DFT results

Formula & Space group & Functional & Average volume per atom [A^3/atom] \\
\hline
Sc3Al2InN6 & Cm & PET-MAD-S 1.6 (machine-learned potential) & 10.6 \\
MgZnSn2O6 & R3 & GGA-PBE & 11.8 \\
WMo2S6 & Cm, monoclinic & PBE+D3(BJ) & 17.2 \\
AlB3P4 & P-43m, cubic & GGA-PBEsol & 13.7 \\